First-principles data

wurtzite AlN, Mn(Al) center, charge 0, spin 2, about C3v symmetry, nucleus: Mn with 4 N at 1.91 to 1.99 Å, part of the defect and with the most spin; DD-PBE0 on HSE06 geometries; Voronoi spin population of the atom: 3.763 electrons
hexagonal TaN [P-6m2, No. 187], freestanding 0.72-nm-thick (0001)-oriented thin film, 5 atomic layers thick, Ta-terminated top and bottom, top side covered with 6.7 ordered F adatoms per nm²; PBEsol on rescaled r2SCAN geometries (remark: functionals differ widely on its moments); largest atomic moment, m_max: 0.00 Bohr magnetons
O-doped GaSb (F-43m, 5.5×10²⁰ cm⁻³, 3.12% of Sb sites substituted), neutral dopants repeated periodically, r2SCAN-rVV10 lattice constants of the undoped host, site symmetry 3m, SOC neglected; TASK on r2SCAN geometries (remark: not checked against measurements; another form is close in energy, and other methods may prefer it; its carriers are neither clearly free nor bound); ΔEV on doping (host-core aligned): -0.126 eV; retained spectral weight at the valence band maximum (VBM): 82 %; O-projected weight of the valence-band edge: 1.2 %
hydroxylated monoclinic HfO2(001), with 7.6 bridging OH per nm², band of the bend of OH bonded to two Hf (the 2nd highest in wavenumber of 3 such; 4 modes per cell), 1.1 nm² cell; rev-vdW-DF2 (remark: not checked against measurements); absolute IR intensity A per cell (E-field perpendicular to the surface): 110 km/mol
α-cristobalite SiO2(101) with 4.9 single silanols per nm², band of the antisymmetric Si-O stretch of OH bonded to Si (one mode per cell) at the reacting site after the step Si-O-H* + HfCl4 → Si-O-HfCl3* + HCl (earlier: SiCl4 binds at O-H and loses Cl as HCl, then H2O replaces the grafted group's Cl with OH, releasing HCl (three times)), 1.6 nm² cell; r2SCAN+rVV10 (remark: such values missed their lab check in r2SCAN+rVV10; the product may have lower forms); harmonic wavenumber: 981 cm^-1; harmonic wavenumber ν̃ of the deuterated analogue (D instead of H): 977 cm^-1
an extra Sr atom in hydrogenated amorphous silicon, with 10% H, Fermi level at mid-gap; r2SCAN+rVV10 on r2SCAN geometries (remark: not checked against measurements; a learned potential made the glass; no lower charge was tried); charge state with the lowest formation energy: 0.00 e
Mo [Im-3m], cleavage through a sheet of Ag on Mo sites in the (100) plane, 2.52 Ag per nm² or 1 per 4 primitive cells of the plane, neutral cell, cut between atomic planes 1.58 Å apart; r2SCAN+rVV10 on r2SCAN geometries (remark: not checked against measurements; r2SCAN probably overstates the clean faces' magnetism); energy per unit cross-sectional area to cleave into two relaxed surfaces: 6.34 J/m²
zincblende GeSi, Co(Ge) center, ordered cell, charge-neutral, 1 unpaired e⁻, nd = 1e20 cm⁻³, at 300 K, within the RTA; r2SCAN + T-matrix and Boltzmann transport (remark: this method missed its lab check; leaves out scattering by the defect's spin or reorientation; rough, as its electronic state depends on the k-points; the real, disordered material conducts heat much less well); frequency at which the cumulative κL reaches 50% of its total: 2.8 THz; MFP at the 50% point of the phonon thermal conductivity accumulation function: 91 nm
beta-Ga2O3 [C2/m, No. 12], Zr(Ga)–Ca(Ga) center, charge 0, on the Ga site with 6 O at 1.94 to 2.07 Å, atom: Zr with 6 O at 1.96 to 2.19 Å, part of the defect; r2SCAN ΔSCF (remark: such values missed their lab check, which had only other elements); Zr 3d core-level shift with respect to Zr_Ga in the +1 charge state: -0.62 eV; initial-state Zr 3d binding-energy shift with respect to the Zr_Ga defect with charge +1: -0.64 eV; core-hole screening contribution to the Zr 3d binding-energy shift with respect to substitutional Zr_Ga with charge +1: 0.02 eV
amorphous In-Ga-Zn oxide (In:Ga:Zn = 10:1:1), O atom (neighbours Zn at 1.88 Å (which has 3 O), In at 2.18 Å (5 O), In at 2.29 Å (6 O), In at 2.36 Å (6 O); 2.85 Å from the defect) at an O vacancy (charge +2; the missing O was bonded to 2 In and 1 Zn; nearest metals In at 2.4 Å, Zn at 2.5 Å, In at 2.6 Å, In at 3.3 Å and In at 3.6 Å); LAK with a full core hole on r2SCAN geometries (remark: such values missed their lab check; a learned potential made the glass; the structure isn't a minimum in HSE06; includes a lasting rearrangement of the glass); ΔE_onset (O K-edge XAS, relative to the same atom without the defect): -0.80 eV; E_centroid(with defect) − E_centroid(without defect) for the same atom's O K-edge absorption: -0.16 eV
the reaction SiH4* → SiH3* + H* on Si-terminated MnP-type RhSi(011) (axes b < a < c) precovered with 12.6 Si per nm², 1.58 nm² cell; optB88-vdW//rev-vdW-DF2 (remark: the same calculation in rev-vdW-DF2 missed its lab check on clean surfaces' barriers; the search may have missed a lower arrangement of the layer; it binds differently on the clean surface); ΔETS relative to the clean surface (gas-phase reference for both): 0.46 eV
the aqueous cleavage of the Ge-O bond of Ge(OH)3-OSiH3 (a cluster model of SiGe's oxide) by oxalic acid, 3 further explicit waters, etchant at 1 mol/L, an alternative to the lowest path found, associative path; ωB97M-V/C-PCM//B3LYP-D4 (remark: this method missed its lab check); Gibbs free energy barrier at 25 °C (largest rise from the reactants or any preceding minimum): 61.0 kJ/mol
non-crystalline Ga-Zn oxide of metal composition Ga:Zn = 1:5, O atom (neighbours Zn at 1.92 Å (which has 4 O), Zn at 1.94 Å (4 O), Zn at 1.99 Å (4 O), Zn at 2.03 Å (4 O)), melt-quench model no. 6, without defects, 1 eV smearing, energy calibration from the experimental ZnO peak position; r2SCAN with a full core hole (remark: not checked against measurements; a learned potential made the glass); absolute height of the 1st of 3 peaks in the oxygen K-edge absorption spectrum: 0.99 Mb; cross section at the 2nd of 3 maxima in the O K-edge NEXAFS: 1.11 Mb; photoabsorption cross-section σ at the 3rd of 3 O K-edge peaks: 0.44 Mb
cluster of 6 Pd atoms on a single layer of 1T-HfS2, unreacted on the surface; DFT-PBEsol (remark: the same calculation in r2SCAN+rVV10 missed its lab check; a larger cell may hold a lower, longer shape); total energy difference, heaped or upright configuration minus flat-lying configuration: 0.31 eV
orthorhombic Sb2Se3 [Pnma], interstitial Mg; r2SCAN+rVV10 with HSE06 band edges (remark: a further charge may be stable; a lower state may be missing); maximum stable charge state: 2 e; lowest charge state that is stable: 0.00 e
zincblende GaAs, Vac(Ga)–Sn(Ga) center, charge 0, spin 1, about Cs symmetry, nucleus: As with 4 Ga at 2.45 to 2.47 Å, 7.87 Å from the atom with the most spin, mean of 2 alike; PBEsol on HSE06 geometries (remark: probably depends on the cell's size); ⁷⁵As nuclear quadrupole coupling constant: 11.1 MHz; Voronoi spin population of the atom: 0.039 electrons
alpha-quartz GeO2, Mg(Ge) center, total magnetization (μB): 0 for q = 0, 1 for q = -1, metastable minimum for q = -1; DD-r2SCAN (remark: it has rearranged away from the named sites); mass-weighted lattice relaxation ΔQ between the 0 and -1 charge states: 6.75 amu^½ Å; largest atomic displacement between the 0 and -1 charge states: 0.94 Å
lone Pb adatom on F/Si(111) with every first-layer Si atom bearing one F; HSE06//r2SCAN+rVV10 (remark: the same calculation in r2SCAN+rVV10 missed its lab check on barriers; the adatom is metastable, as it's lower once it enters or rearranges the surface; it may sink or react before it hops; an idealized termination); lowest hopping diffusion barrier: 0.087 eV
Ti occupying Sc sites at the coincidence-lattice interface of Al3Sc(111) against N-terminated TaN(0001) (WC structure), solute coverage 1 atom per 0.87 nm², 1:4 coincidence cell, 0° rotation, TaN strained -1.6% and -1.6%; DFT-PBEsol (remark: not checked against measurements; an idealized interface, with no sites tried inside the TaN); minimum segregation energy over all sites, relative to a substitutional site in bulk Al3Sc (negative if bound): 0.00 eV
amorphous In-Ga-Zn oxide (In:Ga:Zn = 4:1:1), Ga atom (neighbours O at 1.86, 1.88 and 1.94 Å; H at 1.55 Å; nearest metal In at 3.01 Å; 1.55 Å from the defect) at an O vacancy holding one H (charge -1; as H on metal; the missing O was bonded to 1 In and 2 Ga; nearest metals Ga at 1.6 Å, In at 1.7 Å, Ga at 2.1 Å, In at 3.5 Å and In at 3.6 Å); LAK ΔSCF on r2SCAN geometries (remark: not checked against measurements; a learned potential made the glass; it may ionize in a larger cell; metals trap two of the electrons, and in HSE06 such forms are almost never as stable as charge +1; without the cell's charged background, about 0.2 eV higher per unit of positive charge); Ga 2p chemical shift in binding energy, referenced to the average of all Ga sites in the defect-free film: -0.07 eV
Ru(Me-amd)2(CO)2 adsorbed on Ru(0001) precovered with 4.4 C2H5 per nm², 1.59 nm² cell, Me-amd: N,N'-dimethylacetamidinate; r2SCAN+rVV10//rev-vdW-DF2 (remark: the same calculation in rev-vdW-DF2 missed its lab check on clean surfaces; the layer rearranges into a higher form than its reference, and a lower one may exist; the search may have missed a lower arrangement of the layer); binding energy to the surface (negative if bound): -2.54 eV
bare InAs(001)-β2(2×4), reaction In(CH3)3(g) → In(CH3)2* + CH3* (dissociative adsorption) at the two atoms of one dimer (bare As and bare As), top dimer, 2.96 nm² surface cell; r2SCAN+rVV10; formed In-As bond length in the final state (FS): 2.68 Å; formed C-As bond length in the final state (FS): 1.98 Å
unsupported (100) nanosheet comprising 6 cationic layers of orthorhombic Pca21-Hf0.5Zr0.5O2, c-axis polar, Hf and Zr planes alternating, (1×2) cell, no adsorbates, 1 Be substituted for Hf and 1 O vacancy in each 51 Å² cell, dopants in the cation layer just below the surface at the face of lower vacuum level before doping; r2SCAN+rVV10 (remark: not checked against measurements; the doped film is only metastable); mean CN_eff(Be): 3.9; avg. bond length (Be): 1.664 Å; average Bader effective charge of Be: 1.74 e; min. V_O–Be spacing: 3.16 Å; bond-vector change averaged over bonds far from the dopants: 0.02 Å
SiHCl3 adsorbed on the Si-terminated Mo3Si(110) surface pre-covered by 16.3 O nm⁻², 1.35 nm² of surface per periodic cell; rev-vdW-DF2 (remark: the surface itself rearranges; the layer rearranges into a lower form than its reference; the search may have missed a lower arrangement of the layer; may include a further rebuilding of the surface); net Bader charge of the adsorbate: 0.03 e; change in work function due to adsorption: -0.05 eV; highest harmonic vibrational frequency of the adsorbate: 2247 cm^-1
Langmuir–Hinshelwood step acac(a) + H2O(a) → Hacac(a) + OH(a) over Ir(100), Hacac: acetylacetone (enol), acac: acetylacetonate; harmonic transition-state theory on RPBE//rev-vdW-DF2; log₁₀(k1/s⁻¹), forward step, per site with θ = 1 for each adsorbed reactant, T = 200 °C: 2.3; log₁₀(k1/s⁻¹), forward step, per site with θ = 1 for each adsorbed reactant, T = 300 °C: 3.7; log₁₀(k1/s⁻¹), forward step, per site with θ = 1 for each adsorbed reactant, T = 400 °C: 4.8; lg(k_rev/s⁻¹) at 300 °C, site-normalised, unit coverages: 4.9
the reaction Cu(acac)2* → Cu(acac)* + acac* on Al-terminated θ-CuAl2(001) precovered with 1.1 acac per nm², 1.83 nm² cell, acac: acetylacetonate; rev-vdW-DF2 (remark: this method missed its lab check on clean surfaces' barriers; it may split as it lands; the saddle has no imaginary mode on a rigid slab); forward activation barrier from the adsorbed reactant: 0.08 eV
cubic BAs [F-43m, No. 216], under equibiaxial tensile strain in the (110) plane, relaxed along the normal; DFT (r2SCAN); stored elastic energy when biaxially strained by 12%: 342.9 meV per atom; stored elastic energy when biaxially strained by 14%: 442.9 meV per atom; stored elastic energy when biaxially strained by 16%: 547.8 meV per atom; stored elastic energy when biaxially strained by 18%: 654.7 meV per atom; stored elastic energy when biaxially strained by 20%: 760.7 meV per atom
Ge-I, Y(Ge) center, at the measured lattice, charge 0, spin 1/2, about C3v symmetry, nucleus: Ge with 4 Ge at 2.45 to 2.48 Å, 4.35 Å from the atom with the most spin, mean of 3 alike; hybrid DFT (HSE06) (remark: this charge is never the stable one; probably depends on the cell's size; sensitive to the k-mesh; the isotropic part lacks core polarization); smallest-magnitude principal value of the ⁷³Ge hyperfine tensor: -4.67 MHz; ⁷³Ge hyperfine principal value A2 (ordered by magnitude): -4.76 MHz; ⁷³Ge principal hyperfine coupling constant (largest in magnitude): -9.58 MHz
triclinic Ge4Se3S [P-1, No. 2], H(Se) center, chemically ordered alloy, 2i site, 3 Ge neighbors, mean bond length 2.57 Å; r2SCAN+rVV10 with HSE06 band edges (remark: this method missed its lab check); (1-/1+) level relative to the valence band maximum: 0.56 eV; (1-/1+) level's depth below the conduction band minimum: 0.90 eV
Si2Cl6* dissociation to SiCl2SiCl3* + Cl* on the (111) face of Si-terminated CoSi2 carrying 0.7 diisopropyl-diazabutadiene per nm², 1.49 nm² cell, iPr-dad: 1,4-diisopropyl-1,4-diazabutadiene; RPBE//rev-vdW-DF2; transition-state energy referenced to the vapor-phase reactant: 1.90 eV
a shorted capacitor of wurtzite ZnO (0001) between C-ended TaC(111) electrodes, 8 cation planes thick, rock-salt TaC strained to fit the film, abrupt single-domain model, at the interface that the polarization points away from; r2SCAN+rVV10 (remark: not checked against measurements); distance between the film's outermost cation plane and the first electrode plane: 2.13 Å; interface-plane rumpling on the electrode side: 0.00 Å; net charge of the nearer electrode half by Bader partitioning, normalised to interface area: 2.93 e/nm²; average Bader charge of the film's outermost O atoms: -1.17 e; signed distance from the film's outermost cation plane to its outermost oxygen atom (outward positive): 0.63 Å
inward diffusion of N at the Al/Ni-terminated NiAl(110) surface, the most weakly bound atom of an adsorbed layer of 10.0 N atoms/nm² (7 per cell), with the others left on the surface, from its most stable site up to 2.15 Å deep to that 2.15 to 4.3 Å deep; rev-vdW-DF2 (remark: not checked against measurements; the layer reconstructs the surface, and other reconstructions may be lower); zero-point-exclusive overall barrier height: 0.38 eV; ZPE correction to Ea: -0.02 eV; rate prefactor ν at 300 °C: 7.3e+12 s⁻¹